AuY (space group #63), lattice constants a < c < b by RPBE => a 3.797 Å, unit-cell parameter b 11.092 Å, lattice constant c 4.723 Å